Computed values

crystal & symmetry & system & theory & remark & result \\
\hline
CrN$_{4}$Ru$_{2}$Ti & P3m1 & P = 2.5 GPa & LAK & - & density of states within about 0.2 eV of the Fermi energy 0.546 states/eV per atom \\
Ga2 Hg2 S1 Se3 & - & 2D sheet & GGA-PBE & - & density of states within about 0.2 eV of the Fermi energy 0.537 states/eV per atom \\
La1 Na1 Nb1 O6 Ti1 & No. 216 & - & GGA-PBE & - & density of states within about 0.2 eV of the Fermi energy 0.213 states/eV per atom \\
TaTi$_2$Al$_6$ intermetallic & No. 21 & - & PBEsol+SOC & - & density of states within about 0.2 eV of the Fermi energy 1.086 states/eV per atom \\
HfTa$_3$C$_4$ (hafnium tantalum carbide) & No. 221 & - & r²SCAN & doubtful & density of states within about 0.2 eV of the Fermi energy 0.268 states/eV per atom \\
titanium aluminide (TiAl) & No. 221 & keeping the TiCu lattice & vdW-DF-cx & - & density of states within about 0.2 eV of the Fermi energy 0.979 states/eV per atom; Fermi velocity averaged over the Fermi surface 2.989 10⁵ m/s \\
Ru9Pt & P-6m2 & -1.5% biaxial strain in the (10-10) plane & GGA-PBEsol & - & density of states within about 0.2 eV of the Fermi energy 0.829 states/eV per atom; E(ε) − E(0) 13.37 meV per atom; half-trace of the in-plane stress tensor (compression negative) -10.88 GPa \\
dinickel boride (Ni$_2$B) & No. 140 & - & r²SCAN & - & density of states within about 0.2 eV of the Fermi energy 0.581 states/eV per atom \\
WC-type vanadium nitride & - & - & LDA & doubtful & density of states within about 0.2 eV of the Fermi energy 0.158 states/eV per atom \\
ZrMoN$_2$ (zirconium molybdenum nitride) & No. 164 & +2% uniaxial strain parallel to [0001] & SCAN & - & density of states within about 0.2 eV of the Fermi energy 0.267 states/eV per atom \\
LaFeS$_3$ (lanthanum iron sulfide) & No. 221 & - & GGA-PBE & - & density of states within about 0.2 eV of the Fermi energy 0.733 states/eV per atom; degree of spin polarisation around E$_F$ -68.96 %; highest spin magnetic moment among all atomic sites 2.339 μB \\
CsCl-type PdIn & - & - & GGA-PBE & - & density of states within about 0.2 eV of the Fermi energy 0.344 states/eV per atom \\
Cs4Si3S3 & Fmm2 & - & optB88-vdW & - & density of states within about 0.2 eV of the Fermi energy 0.260 states/eV per atom \\
SbNbAs2Cl2 & P3m1, trigonal & cell parameters taken from SbNbP2Cl2 & vdW-DF-C09 & - & density of states within about 0.2 eV of the Fermi energy 0.651 states/eV per atom \\
NiAl$_7$ intermetallic & No. 12 & - & BLYP & doubtful: the k-mesh, or the interpolation on it, may be too coarse & density of states within about 0.2 eV of the Fermi energy 0.397 states/eV per atom \\
Re$_2$Cr intermetallic & No. 164 & +2.4% isotropic strain within the (10-10) plane & r²SCAN & - & density of states within about 0.2 eV of the Fermi energy 1.041 states/eV per atom \\